Formula; Space group; System; Theory; Result
AgIn₂; -; (101) slab, slab thickness of about 9 Å; LDA; vacuum work function 4.29 eV
HfTaC2; R-3m; neutral C vacancy, 28-atom cell; PBEsol; "average outward displacement of the defect's nearest neighbors 0.079 Å; largest atomic shift in the host crystal 0.097 Å"